DFT results

HSE06 run on Ta3N5 (space group Cmcm, no. 63), Cl interstitial (Cl_i), with the pure elements as reservoirs (remark: a lower state may be missing; not checked against measurements) finished: defect formation energy at mid-gap = 2.11 eV, lowest-formation-energy charge state at midgap = -1 e, formation energy E_f of the defect with charge +1 for a Fermi level at the top of the valence band = 1.39 eV, formation energy E_f of the defect with charge -1 for a Fermi level at the top of the valence band = 3.25 eV
rev-vdW-DF2 with HSE06 band edges run on rutile TiO2 (space group P42/mnm), In on Ti's site, with the pure elements as reservoirs (remark: not checked against measurements) finished: defect formation energy at mid-gap = 5.53 eV, lowest-formation-energy charge state at midgap = -1 e